{"compound": "W5Ge3", "space_group": "No. 140", "system": "(001) plane strained biaxially by -2%", "method": "PBEsol", "V/N [Å3/atom]": 14.7}
{"compound": "Pt3Co4Ni", "space_group": "No. 6", "method": "MACE-MPA-0 (machine-learned potential)", "B_0 [GPa]": 226}
{"compound": "FePd2PtNi4", "space_group": "P2/m", "method": "BEEF-vdW", "remark": "doubtful: it includes the strain energy of another functional's geometry", "heat of formation [eV per atom]": -0.02}
{"compound": "Cd2Bi2O7", "space_group": "No. 12", "method": "MS2", "optical absorption threshold at 10 per micron [eV]": 1.569, "reflectance at 589 nm [%]": 26.36, "index of refraction n for 589 nm light": 2.560, "Im(ñ) at 589 nm": 1.110, "index of refraction n for 193 nm light": 1.824, "Im(ñ) at 193 nm": 0.826}
{"compound": "CoRhAs2", "space_group": "No. 31", "method": "PBEsol", "heat of formation [eV per atom]": -0.40}
{"compound": "BaSrCuAsO", "space_group": "No. 8", "method": "PBEsol", "electron effective mass [m_0]": 0.88}
{"compound": "roquesite (copper indium sulfide)", "system": "pressurized to 3 GPa", "measured": "CuInS2 (chalcopyrite, I-42d) at ambient pressure: band gap 1.5 eV", "method": "HSE06", "theoretical bandgap energy [eV]": 1.43}
{"compound": "Pd2C", "space_group": "No. 140", "method": "PET-MAD-S 1.6 (machine-learned potential)", "wavenumber of the lowest-lying optical phonon at the Brillouin zone centre (negative if imaginary) [1/cm]": -271.6}